crystal & symmetry & system & method & result \\
\hline
alpha-Al$_2$O$_3$ & R$\bar{3}$c & La–vacancy complex (LaAl–VO) & HSE06 & E$_{bind}$ (energy released on pairing) for E$_F$ = E$_v$ + E$_g$/2 2.01 eV; E$_{bind}$ (energy released on pairing) for n-type limit, E$_F$ = E$_c$ 2.08 eV; E$_{bind}$ (energy released on pairing) for neutral pair from neutral constituents 1.23 eV \\
cubic PtIn$_2$ & Fm$\bar{3}$m & (100) facet, terminated by half a layer of Pt over 2 In & r2SCAN & Pt surface-atom displacement along the outward normal, referenced to the slab center -0.34 Å \\
cubic antiperovskite Mg$_3$SbN & - & (100) facet, terminated by half a layer of MgSb over Mg$_2$N & r2SCAN & surface formation energy 1.2 J/m^2 \\
orthorhombic ZnSO$_4$ & Cmcm & (110) facet, terminated by half a layer of Zn over O, from the bulk band edges & r2SCAN & CBM depth below vacuum 3.1 eV \\